DFT results

crystal	space group	system	theory	remark	result
Sc2InN3	P4/mmm, no. 123	substitutional selenium impurity at the nitrogen site (next to 1 In and 5 Sc), 1 out of 24	r²SCAN	-	substitution energy 3.00 eV
Ag3Al	C2/m, no. 12	(100)-oriented surface, 6.0 Å thick layer	GGA-PBEsol	-	work function 4.45 eV
LaIrPtGa2	Cmme, no. 67	substitutional copper impurity at the platinum site, 1 out of 6	GGA-PBEsol	-	density of states within about 0.4 eV of the Fermi level 0.516 states/eV per atom
ZrNi4Ag	F-43m, no. 216	neutral missing zirconium atom, periodic cell with 24 atoms	r2SCAN+rVV10	-	density of states within about 0.4 eV of the Fermi level 0.871 states/eV per atom; spin polarisation near the Fermi level -38.99 %; net spin moment of the cell 5.393 μB; largest spin moment on one atom 0.408 μB
La3Cu2Sn2	Immm	(100) surface, 6.6 Å film	r²SCAN	-	mean distance to the nearest neighbour 2.829 Å; distance between the film's outermost nuclei 4.463 Å; shortest distance between two atoms 2.433 Å
Ti2InS	R3m, no. 160	(11-20)-oriented surface, 5.0 Å thick layer	HSE	-	density of states within about 0.2 eV of the Fermi level 0.257 states/eV per atom
InGa2N2As	P3m1, no. 156	neutral arsenic on the indium site (site 1 of 2), periodic cell with 48 atoms	HISS	-	calculated gap between filled and empty levels 0.000 eV
Hg2SeTe	Pmn2_1, no. 31	(110)-oriented surface, 12.0 Å thick layer	r²SCAN	-	electron affinity 4.22 eV
VCoPt14	P4/mmm, no. 123	neutral missing platinum atom (site 2 of 5), supercell size: 32 atoms, reference: pure elements	GGA-PBEsol	-	formation energy 1.03 eV
FeNi3B2	C2, no. 5	substitutional zinc impurity at the nickel site (next to 4 B, 4 Fe and 7 Ni), dopant: Zn, 16.7%	GGA-PBEsol	-	density of states within about 0.4 eV of the Fermi level 0.636 states/eV per atom; spin polarisation near the Fermi level -25.88 %; net spin moment of the cell 3.569 μB; largest spin moment on one atom 1.773 μB
Mg4Y5Zn	P4/mmm, no. 123	-	HSE	-	bulk modulus 46 GPa
MgCdSSe	Cm, no. 8	(010)-oriented surface, 8.3 Å thick layer	PET-OMAD-S (machine-learned potential)	-	surface energy 0.40 J/m²
MgCd4HgTe6	Cm, no. 8	neutral missing cadmium atom (site 3 of 4), supercell size: 36 atoms, reference: pure elements	r2SCAN+D3(BJ)-ATM	doubtful: it includes the strain energy of another functional's geometry	formation energy 3.07 eV
Ta2W2MoN5	P-6m2, no. 187	neutral missing nitrogen atom (next to 3 Mo and 3 W), supercell size: 40 atoms, reference: pure elements	PET-OMat-S (machine-learned potential)	-	formation energy 0.29 eV
Ta3WCo8	P3m1	neutral Ta vacancy (next to 12 Co and 4 Ta), 36-atom cell	GGA-PBEsol	-	density of states within about 0.4 eV of the Fermi level 1.392 states/eV per atom; spin polarisation near the Fermi level -7.16 %; net spin moment of the cell 9.585 μB; largest spin moment on one atom 0.641 μB
ScTiNi4AlGa	Imm2	-	SevenNet-0 (machine-learned potential)	-	formation energy -0.61 eV per atom